MACE-MPA-0 (machine-learned potential) run on In3Se4, neutral Se vacancy (6-fold site) in a sheet, 28-atom cell, In-rich finished: formation energy = 0.75 eV